Relaxed structures from a DFT study of a Si vacancy near the interface of pseudomorphic Si0.5Ge0.5 on Si(001)

They can include metastable forms and reference structures, such as a clean host or a free molecule. Learned potentials proposed many of the starting structures, and made any amorphous part.

A periodic cell (Ge60Si179, charge -4), relaxed in r2SCAN:
239
Lattice="12.174 0 0 0 12.174 0 0 0 33.1968" pbc="T T T"
Ge 7.903 0.608 0.708
Si 11.583 1.832 0.692
Si 3.038 3.036 0.747
Si 6.666 4.278 0.687
Ge 10.338 5.486 0.686
Ge 1.826 6.686 0.738
Si 5.458 7.981 0.708
Ge 9.109 9.177 0.72
Ge 0.62 10.326 0.719
Si 4.26 11.588 0.744
Ge 0.014 0.038 2.135
Si 3.639 1.224 2.134
Ge 7.239 2.466 2.128
Ge 10.987 3.644 2.121
Si 2.405 4.831 2.134
Ge 6.065 6.123 2.073
Si 4.881 9.781 2.119
Si 8.47 10.976 2.149
Ge 9.776 7.335 2.155
Si 1.219 8.516 2.15
Si 1.849 0.642 3.542
Si 5.43 1.815 3.539
Ge 9.113 3.067 3.544
Si 0.615 4.283 3.544
Ge 4.217 5.501 3.525
Si 11.626 7.907 3.547
Ge 3.044 9.18 3.539
Si 6.668 10.39 3.534
Ge 10.304 11.581 3.534
Ge 7.885 6.753 3.551
Si 6.063 0.027 4.927
Si 0.013 6.09 4.913
Si 3.634 7.333 4.928
Si 7.269 8.59 4.919
Ge 10.984 9.731 4.939
Si 2.452 11.037 4.938
Ge 9.705 1.238 5.018
Ge 1.203 2.456 4.974
Ge 4.848 3.643 4.968
Ge 8.481 4.897 4.991
Ge 1.83 6.696 6.342
Ge 5.459 7.937 6.32
Ge 9.102 9.123 6.346
Si 4.252 11.636 6.315
Si 7.827 0.656 6.359
Si 11.549 1.852 6.409
Si 3.02 3.091 6.393
Si 6.668 4.252 6.383
Ge 10.38 5.508 6.373
Ge 0.633 10.462 6.376
Ge 4.836 9.813 7.735
Ge 8.533 11.026 7.745
Si 12.171 0.09 7.83
Ge 3.644 1.261 7.786
Si 7.236 2.453 7.758
Si 10.956 3.658 7.765
Si 2.448 4.884 7.779
Ge 6.061 6.082 7.785
Si 9.701 7.311 7.776
Ge 1.195 8.563 7.775
Ge 9.087 3.072 9.134
Si 7.909 6.726 9.146
Si 1.81 0.691 9.216
Si 5.459 1.93 9.204
Ge 0.607 4.269 9.178
Si 4.224 5.486 9.193
Ge 11.505 7.936 9.199
Ge 3.028 9.185 9.227
Ge 6.689 10.408 9.18
Si 10.359 11.591 9.168
Ge 6.088 0.106 10.602
Ge 9.711 1.222 10.584
Si 1.276 2.499 10.646
Si 4.8 3.704 10.616
Ge 8.442 4.923 10.593
Si 0.018 6.106 10.57
Ge 3.65 7.297 10.64
Ge 7.299 8.528 10.581
Si 10.904 9.791 10.571
Si 2.397 11.053 10.566
Ge 0.581 10.388 11.949
Si 7.899 0.681 12.048
Ge 11.592 1.835 11.988
Ge 10.357 5.516 11.953
Si 1.791 6.626 11.996
Si 5.513 7.901 12.013
Si 9.115 9.214 11.973
Ge 4.202 11.671 11.994
Si 3.02 3.216 12.091
Ge 6.57 4.372 12.088
Ge 1.25 8.503 13.331
Ge 4.853 9.753 13.34
Si 3.626 1.348 13.38
Si 7.273 2.504 13.408
Ge 10.935 3.672 13.421
Ge 9.698 7.365 13.374
Si 8.535 11.017 13.368
Si 12.158 12.171 13.394
Si 2.531 5.057 13.585
Ge 5.818 6.185 13.662
Si 0.647 4.264 14.726
Ge 1.858 0.542 14.753
Ge 5.396 2.055 14.831
Si 9.073 3.093 14.785
Si 7.882 6.709 14.753
Ge 11.577 7.925 14.792
Ge 3.178 8.752 14.795
Ge 6.696 10.436 14.772
Si 10.354 11.56 14.755
Si 3.921 6.384 15.644
Ge 9.721 1.23 16.148
Ge 2.507 10.774 16.132
Si 6.043 0.112 16.174
Ge 1.244 2.44 16.175
Si 4.755 4.007 16.238
Si 8.488 4.905 16.159
Ge 0.025 6.026 16.196
Ge 7.303 8.516 16.191
Si 10.96 9.766 16.168
Si 2.04 6.561 17.369
Si 5.373 7.686 17.354
Si 7.885 0.598 17.547
Si 10.319 5.443 17.539
Si 9.165 9.132 17.546
Si 0.629 10.289 17.529
Si 4.298 11.505 17.535
Si 11.574 1.807 17.552
Si 3.097 3.029 17.579
Si 6.688 4.265 17.554
Si 1.309 8.398 18.778
Si 4.881 9.584 18.777
Si 3.669 1.161 18.891
Si 7.308 2.426 18.897
Si 10.95 3.628 18.911
Si 2.433 4.834 18.919
Si 6.122 6.086 18.91
Si 9.763 7.285 18.894
Si 8.523 10.938 18.896
Si 0.022 12.132 18.884
Si 11.64 7.858 20.197
Si 3.066 9.083 20.2
Si 6.68 10.263 20.199
Si 10.362 11.539 20.248
Si 1.839 0.576 20.254
Si 5.488 1.79 20.255
Si 9.133 3.013 20.27
Si 0.61 4.233 20.271
Si 4.284 5.446 20.253
Si 7.942 6.683 20.271
Si 9.753 1.183 21.623
Si 1.224 2.401 21.62
Si 4.881 3.621 21.619
Si 8.537 4.848 21.626
Si 0.012 6.061 21.623
Si 3.668 7.277 21.603
Si 7.324 8.499 21.623
Si 10.996 9.69 21.576
Si 2.453 10.905 21.587
Si 6.092 12.109 21.579
Si 7.916 0.561 22.96
Si 11.576 1.798 22.987
Si 3.053 3.017 22.978
Si 6.707 4.233 22.98
Si 10.362 5.457 22.987
Si 1.845 6.674 22.975
Si 5.49 7.889 22.974
Si 9.165 9.105 22.963
Si 0.627 10.317 22.96
Si 4.271 11.53 22.96
Si 3.663 1.185 24.33
Si 7.314 2.397 24.328
Si 10.97 3.629 24.347
Si 2.445 4.847 24.34
Si 6.095 6.063 24.341
Si 9.75 7.284 24.344
Si 1.227 8.498 24.338
Si 4.881 9.714 24.336
Si 8.544 10.926 24.334
Si 0.014 12.141 24.336
Si 1.837 0.59 25.7
Si 5.487 1.803 25.697
Si 9.137 3.018 25.701
Si 0.62 4.248 25.709
Si 4.269 5.459 25.706
Si 7.92 6.678 25.706
Si 11.575 7.899 25.708
Si 3.052 9.115 25.701
Si 6.71 10.325 25.698
Si 10.361 11.547 25.705
Si 9.75 1.199 27.07
Si 1.228 2.42 27.066
Si 4.878 3.63 27.065
Si 8.526 4.847 27.066
Si 0.006 6.074 27.073
Si 3.655 7.288 27.065
Si 7.309 8.503 27.07
Si 10.963 9.724 27.074
Si 2.444 10.943 27.065
Si 6.097 12.153 27.062
Si 7.916 0.599 28.43
Si 11.575 1.82 28.432
Si 3.051 3.036 28.432
Si 6.699 4.246 28.434
Si 10.35 5.467 28.432
Si 1.83 6.693 28.436
Si 5.478 7.899 28.429
Si 9.131 9.123 28.437
Si 0.617 10.347 28.431
Si 4.267 11.557 28.429
Si 0.014 0 29.8
Si 3.654 1.21 29.797
Si 7.302 2.42 29.803
Si 10.962 3.644 29.8
Si 2.442 4.867 29.799
Si 6.081 6.073 29.797
Si 9.732 7.293 29.797
Si 1.221 8.526 29.799
Si 4.87 9.728 29.789
Si 8.521 10.954 29.801
Si 1.837 0.61 31.176
Si 5.468 1.829 31.171
Si 9.131 3.039 31.162
Si 0.618 4.257 31.162
Si 4.259 5.481 31.177
Si 7.897 6.697 31.164
Si 11.56 7.92 31.151
Si 3.048 9.137 31.166
Si 6.684 10.352 31.157
Si 10.355 11.576 31.154
Si 9.764 1.224 32.527
Si 1.232 2.44 32.541
Si 4.843 3.648 32.546
Si 8.482 4.858 32.514
Si 0.003 6.096 32.497
Si 3.666 7.322 32.533
Si 7.273 8.527 32.522
Si 10.952 9.75 32.505
Si 2.469 10.964 32.539
Si 6.052 12.167 32.524

A periodic cell (Ge60Si179, charge -4), relaxed in r2SCAN:
239
Lattice="12.174 0 0 0 12.174 0 0 0 33.1968" pbc="T T T"
Ge 7.913 0.584 0.71
Si 11.591 1.808 0.692
Si 3.047 3.01 0.749
Si 6.674 4.254 0.69
Ge 10.345 5.459 0.685
Ge 1.834 6.66 0.735
Si 5.467 7.955 0.706
Ge 9.118 9.152 0.719
Ge 0.63 10.302 0.718
Si 4.272 11.562 0.745
Ge 0.028 0.01 2.134
Si 3.656 1.194 2.134
Ge 7.25 2.437 2.132
Ge 10.995 3.613 2.123
Si 2.415 4.802 2.132
Ge 6.075 6.096 2.074
Si 1.23 8.486 2.147
Si 4.898 9.75 2.119
Ge 9.785 7.304 2.151
Si 8.485 10.948 2.15
Si 1.871 0.593 3.539
Si 5.448 1.768 3.545
Si 0.629 4.239 3.542
Ge 4.231 5.455 3.525
Si 11.64 7.86 3.539
Ge 3.063 9.131 3.533
Si 6.691 10.341 3.538
Ge 10.325 11.537 3.534
Ge 9.127 3.019 3.552
Ge 7.9 6.71 3.553
Si 0.028 6.043 4.91
Si 3.651 7.285 4.927
Si 7.295 8.54 4.929
Ge 11.001 9.677 4.931
Si 2.474 10.98 4.934
Si 6.084 12.145 4.931
Ge 9.724 1.184 5.024
Ge 1.228 2.406 4.965
Ge 4.865 3.595 4.97
Ge 8.497 4.851 4.993
Ge 1.85 6.632 6.338
Ge 5.479 7.875 6.32
Si 4.274 11.563 6.315
Si 7.852 0.577 6.369
Si 11.583 1.789 6.399
Si 3.04 3.027 6.394
Si 6.689 4.19 6.386
Ge 10.399 5.455 6.373
Ge 9.137 9.06 6.358
Ge 0.657 10.382 6.364
Si 10.996 3.6 7.746
Ge 4.857 9.739 7.746
Si 0.014 0.004 7.804
Ge 3.663 1.185 7.774
Si 7.264 2.379 7.751
Si 2.471 4.821 7.777
Ge 6.086 6.022 7.786
Si 9.743 7.251 7.799
Ge 1.219 8.487 7.779
Ge 8.549 10.942 7.772
Ge 9.138 2.988 9.1
Si 7.934 6.668 9.146
Si 1.822 0.58 9.184
Si 5.485 1.833 9.187
Ge 0.631 4.209 9.18
Si 4.253 5.403 9.191
Ge 11.56 7.85 9.239
Ge 3.052 9.088 9.237
Ge 6.702 10.302 9.213
Si 10.396 11.512 9.169
Ge 8.517 4.845 10.531
Ge 6.106 0.016 10.608
Ge 9.742 1.15 10.571
Si 1.271 2.382 10.582
Si 4.84 3.606 10.586
Si 0.097 6.024 10.639
Ge 7.294 8.415 10.645
Si 10.935 9.718 10.586
Si 2.415 10.956 10.561
Ge 3.68 7.196 10.663
Si 7.933 0.608 12.027
Ge 11.609 1.782 11.987
Si 3.026 3.025 11.988
Ge 6.674 4.25 11.989
Ge 10.378 5.471 11.953
Si 9.131 9.16 11.977
Ge 0.616 10.304 11.977
Ge 4.22 11.538 11.993
Si 1.906 6.478 12.098
Si 5.51 7.719 12.106
Si 3.671 1.232 13.352
Si 7.297 2.417 13.37
Ge 10.943 3.636 13.421
Ge 9.712 7.328 13.376
Ge 1.277 8.396 13.364
Ge 4.906 9.642 13.367
Si 8.555 10.968 13.363
Si 0.004 12.12 13.399
Si 2.644 4.731 13.58
Ge 5.908 5.875 13.669
Ge 1.863 0.556 14.747
Si 0.66 4.227 14.717
Ge 5.372 2.136 14.778
Si 9.059 3.086 14.77
Si 7.889 6.682 14.752
Ge 11.57 7.919 14.808
Ge 3.154 8.837 14.843
Ge 6.703 10.457 14.78
Si 10.355 11.557 14.756
Si 4.56 4.511 15.674
Si 6.024 0.174 16.13
Ge 9.708 1.239 16.14
Ge 1.227 2.442 16.186
Si 8.493 4.911 16.164
Ge 0.045 6.026 16.184
Ge 7.296 8.525 16.175
Si 10.95 9.776 16.175
Ge 2.489 10.831 16.172
Si 3.784 6.91 16.256
Si 6.51 4.401 17.344
Si 3.144 3.26 17.368
Si 7.843 0.665 17.526
Si 10.324 5.47 17.534
Si 9.14 9.167 17.548
Si 0.591 10.36 17.55
Si 4.284 11.631 17.531
Si 11.544 1.843 17.552
Si 1.864 6.705 17.59
Si 5.445 7.923 17.577
Si 3.661 1.363 18.778
Si 7.212 2.566 18.775
Si 12.167 0.026 18.897
Si 10.931 3.667 18.91
Si 2.415 4.87 18.926
Si 6.112 6.117 18.91
Si 9.745 7.321 18.892
Si 1.209 8.542 18.905
Si 4.869 9.791 18.89
Si 8.496 11.005 18.883
Si 1.85 0.69 20.192
Si 5.464 1.884 20.207
Si 9.057 3.086 20.205
Si 3.04 9.178 20.25
Si 10.33 11.6 20.249
Si 0.587 4.276 20.275
Si 4.262 5.508 20.254
Si 7.923 6.725 20.271
Si 11.561 7.93 20.265
Si 6.692 10.376 20.261
Si 6.075 0.051 21.586
Si 9.699 1.262 21.588
Si 1.204 2.453 21.619
Si 4.863 3.682 21.614
Si 8.518 4.893 21.622
Si 12.164 6.107 21.631
Si 3.65 7.338 21.609
Si 7.305 8.552 21.625
Si 10.941 9.768 21.611
Si 2.435 11.023 21.581
Si 7.896 0.637 22.969
Si 11.538 1.85 22.962
Si 3.036 3.068 22.974
Si 6.688 4.284 22.981
Si 10.341 5.495 22.989
Si 1.825 6.725 22.976
Si 5.473 7.94 22.978
Si 9.127 9.158 22.989
Si 0.606 10.393 22.952
Si 4.257 11.604 22.96
Si 12.153 0.026 24.331
Si 3.645 1.243 24.338
Si 7.299 2.457 24.343
Si 10.953 3.669 24.346
Si 2.431 4.893 24.339
Si 6.08 6.11 24.343
Si 9.731 7.324 24.347
Si 1.211 8.559 24.325
Si 4.863 9.771 24.329
Si 8.51 10.985 24.34
Si 1.814 0.631 25.695
Si 5.473 1.842 25.705
Si 9.127 3.056 25.709
Si 0.608 4.28 25.706
Si 4.257 5.494 25.706
Si 7.908 6.71 25.711
Si 11.565 7.938 25.7
Si 3.038 9.155 25.694
Si 6.687 10.366 25.703
Si 10.338 11.583 25.707
Si 6.08 0.013 27.069
Si 9.736 1.23 27.075
Si 1.215 2.453 27.068
Si 4.867 3.665 27.07
Si 8.517 4.88 27.073
Si 12.172 6.107 27.067
Si 3.644 7.322 27.06
Si 7.296 8.536 27.069
Si 10.948 9.755 27.07
Si 2.426 10.977 27.059
Si 7.907 0.614 28.433
Si 11.567 1.837 28.434
Si 3.044 3.053 28.434
Si 6.694 4.263 28.438
Si 10.347 5.486 28.432
Si 1.825 6.71 28.433
Si 5.47 7.916 28.428
Si 9.123 9.139 28.436
Si 0.608 10.363 28.428
Si 4.253 11.575 28.428
Si 0.009 0.011 29.8
Si 3.648 1.223 29.799
Si 7.297 2.432 29.805
Si 10.958 3.658 29.801
Si 2.438 4.881 29.798
Si 6.077 6.087 29.797
Si 9.728 7.306 29.798
Si 1.216 8.538 29.797
Si 4.863 9.741 29.786
Si 8.516 10.965 29.802
Si 1.837 0.605 31.177
Si 5.468 1.824 31.173
Si 9.132 3.036 31.162
Si 0.619 4.254 31.163
Si 4.26 5.477 31.177
Si 7.899 6.694 31.164
Si 11.561 7.917 31.151
Si 3.048 9.133 31.164
Si 6.683 10.348 31.156
Si 10.356 11.572 31.154
Si 9.769 1.217 32.528
Si 1.236 2.432 32.542
Si 4.847 3.64 32.548
Si 8.484 4.849 32.514
Si 0.005 6.087 32.497
Si 3.669 7.314 32.532
Si 7.277 8.519 32.52
Si 10.957 9.742 32.505
Si 2.475 10.955 32.54
Si 6.058 12.159 32.525

A periodic cell (Ge60Si179, charge -3, net moment 1 μB), relaxed in r2SCAN:
239
Lattice="12.174 0 0 0 12.174 0 0 0 33.1968" pbc="T T T"
Ge 7.903 0.607 0.709
Si 11.584 1.831 0.693
Si 3.039 3.035 0.747
Si 6.668 4.277 0.688
Ge 10.339 5.485 0.687
Ge 1.827 6.684 0.737
Si 5.459 7.978 0.708
Ge 9.11 9.175 0.72
Ge 0.62 10.325 0.72
Si 4.26 11.586 0.744
Ge 0.015 0.037 2.135
Si 3.641 1.223 2.134
Ge 7.241 2.466 2.129
Ge 10.989 3.643 2.121
Si 2.407 4.83 2.133
Ge 6.067 6.122 2.074
Si 1.221 8.514 2.149
Si 4.882 9.779 2.119
Si 8.472 10.975 2.149
Ge 9.778 7.333 2.154
Si 1.85 0.64 3.542
Si 5.432 1.813 3.539
Ge 9.115 3.065 3.544
Si 0.618 4.281 3.544
Ge 4.219 5.499 3.525
Si 11.627 7.905 3.546
Ge 3.045 9.177 3.539
Si 6.669 10.387 3.534
Ge 10.305 11.578 3.535
Ge 7.887 6.751 3.551
Si 6.065 0.025 4.928
Si 0.016 6.089 4.914
Si 3.636 7.332 4.929
Si 7.271 8.588 4.919
Ge 10.985 9.729 4.94
Si 2.454 11.035 4.938
Ge 9.706 1.237 5.018
Ge 1.206 2.455 4.975
Ge 4.85 3.642 4.967
Ge 8.484 4.896 4.99
Ge 1.832 6.695 6.343
Ge 5.46 7.935 6.321
Ge 9.104 9.121 6.346
Si 4.252 11.634 6.316
Si 7.829 0.655 6.359
Si 11.55 1.85 6.408
Si 3.023 3.089 6.393
Si 6.67 4.251 6.382
Ge 10.383 5.505 6.372
Ge 0.634 10.459 6.376
Ge 4.838 9.811 7.735
Ge 8.534 11.024 7.745
Si 12.172 0.089 7.83
Ge 3.646 1.26 7.787
Si 7.239 2.453 7.758
Si 10.958 3.657 7.765
Si 2.451 4.883 7.778
Ge 6.063 6.081 7.785
Si 9.704 7.309 7.775
Ge 1.197 8.561 7.775
Ge 9.088 3.071 9.136
Si 7.912 6.725 9.145
Si 1.811 0.689 9.216
Si 5.461 1.928 9.204
Ge 0.609 4.267 9.177
Si 4.226 5.485 9.193
Ge 11.507 7.935 9.199
Ge 3.03 9.184 9.227
Ge 6.69 10.407 9.18
Si 10.36 11.59 9.168
Ge 6.089 0.105 10.602
Ge 9.712 1.221 10.585
Si 1.278 2.498 10.645
Si 4.802 3.703 10.616
Ge 8.444 4.923 10.594
Si 0.02 6.104 10.569
Ge 3.651 7.296 10.64
Ge 7.301 8.526 10.579
Si 10.905 9.79 10.571
Si 2.398 11.052 10.566
Ge 0.582 10.387 11.95
Si 7.9 0.68 12.048
Ge 11.593 1.835 11.988
Ge 10.358 5.516 11.953
Si 1.792 6.626 11.995
Si 5.515 7.901 12.011
Si 9.116 9.213 11.972
Ge 4.203 11.67 11.994
Si 3.022 3.215 12.091
Ge 6.57 4.372 12.088
Ge 1.25 8.502 13.332
Ge 4.854 9.752 13.34
Si 3.626 1.347 13.38
Si 7.274 2.504 13.408
Ge 10.936 3.672 13.421
Ge 9.699 7.365 13.374
Si 8.535 11.016 13.368
Si 12.158 12.17 13.394
Si 2.532 5.056 13.585
Ge 5.82 6.186 13.661
Si 0.647 4.264 14.727
Ge 1.857 0.542 14.753
Ge 5.396 2.056 14.83
Si 9.073 3.094 14.785
Si 7.883 6.71 14.753
Ge 11.577 7.926 14.792
Ge 3.178 8.751 14.794
Ge 6.695 10.437 14.772
Si 10.354 11.56 14.756
Si 3.92 6.381 15.638
Ge 9.72 1.23 16.148
Ge 2.507 10.773 16.132
Si 6.042 0.113 16.174
Ge 1.244 2.44 16.175
Si 4.754 4.008 16.238
Si 8.488 4.906 16.159
Ge 0.025 6.027 16.196
Ge 7.301 8.517 16.191
Si 10.959 9.766 16.168
Si 2.039 6.562 17.368
Si 5.371 7.688 17.353
Si 7.884 0.599 17.546
Si 10.318 5.444 17.539
Si 9.163 9.133 17.546
Si 0.628 10.29 17.528
Si 4.297 11.506 17.535
Si 11.573 1.808 17.552
Si 3.095 3.031 17.579
Si 6.687 4.267 17.553
Si 1.308 8.399 18.778
Si 4.88 9.586 18.778
Si 3.668 1.162 18.891
Si 7.306 2.428 18.897
Si 10.949 3.629 18.911
Si 2.431 4.836 18.92
Si 6.121 6.088 18.91
Si 9.761 7.287 18.894
Si 8.521 10.94 18.896
Si 0.02 12.134 18.884
Si 11.638 7.86 20.197
Si 3.064 9.085 20.2
Si 6.678 10.265 20.2
Si 10.36 11.541 20.248
Si 1.837 0.578 20.254
Si 5.486 1.792 20.255
Si 9.131 3.015 20.27
Si 0.608 4.235 20.271
Si 4.282 5.448 20.253
Si 7.939 6.685 20.27
Si 9.751 1.185 21.622
Si 1.222 2.403 21.619
Si 4.879 3.623 21.619
Si 8.535 4.851 21.626
Si 0.01 6.063 21.623
Si 3.666 7.279 21.603
Si 7.322 8.501 21.623
Si 10.994 9.693 21.575
Si 2.451 10.907 21.587
Si 6.091 12.111 21.579
Si 7.914 0.562 22.96
Si 11.573 1.799 22.986
Si 3.05 3.019 22.978
Si 6.705 4.235 22.981
Si 10.359 5.459 22.988
Si 1.842 6.676 22.975
Si 5.488 7.89 22.975
Si 9.163 9.106 22.962
Si 0.625 10.318 22.961
Si 4.268 11.531 22.96
Si 3.661 1.187 24.33
Si 7.313 2.399 24.329
Si 10.968 3.631 24.347
Si 2.444 4.849 24.34
Si 6.093 6.065 24.342
Si 9.748 7.286 24.345
Si 1.225 8.5 24.338
Si 4.879 9.716 24.337
Si 8.542 10.928 24.334
Si 0.012 12.143 24.337
Si 1.835 0.591 25.7
Si 5.485 1.804 25.696
Si 9.136 3.019 25.701
Si 0.618 4.249 25.709
Si 4.267 5.46 25.706
Si 7.919 6.679 25.706
Si 11.573 7.9 25.708
Si 3.05 9.116 25.701
Si 6.708 10.326 25.697
Si 10.358 11.548 25.706
Si 9.749 1.201 27.071
Si 1.227 2.422 27.066
Si 4.878 3.631 27.065
Si 8.525 4.848 27.067
Si 0.005 6.076 27.073
Si 3.654 7.289 27.065
Si 7.308 8.505 27.07
Si 10.961 9.726 27.075
Si 2.442 10.944 27.065
Si 6.096 12.155 27.062
Si 7.915 0.599 28.431
Si 11.575 1.82 28.433
Si 3.05 3.037 28.432
Si 6.699 4.246 28.434
Si 10.349 5.467 28.433
Si 1.829 6.693 28.437
Si 5.477 7.899 28.429
Si 9.129 9.123 28.437
Si 0.616 10.347 28.431
Si 4.266 11.557 28.428
Si 0.014 -0.001 29.8
Si 3.654 1.21 29.796
Si 7.302 2.421 29.803
Si 10.962 3.645 29.801
Si 2.442 4.867 29.798
Si 6.081 6.074 29.796
Si 9.731 7.294 29.798
Si 1.22 8.526 29.799
Si 4.869 9.729 29.788
Si 8.52 10.954 29.802
Si 1.837 0.608 31.175
Si 5.467 1.828 31.171
Si 9.131 3.038 31.162
Si 0.619 4.257 31.162
Si 4.259 5.481 31.176
Si 7.897 6.696 31.164
Si 11.56 7.92 31.151
Si 3.048 9.136 31.165
Si 6.684 10.35 31.158
Si 10.355 11.575 31.154
Si 9.765 1.224 32.528
Si 1.234 2.439 32.542
Si 4.845 3.649 32.546
Si 8.484 4.858 32.515
Si 0.004 6.095 32.497
Si 3.666 7.322 32.533
Si 7.274 8.526 32.523
Si 10.952 9.749 32.507
Si 2.469 10.963 32.539
Si 6.053 12.167 32.525
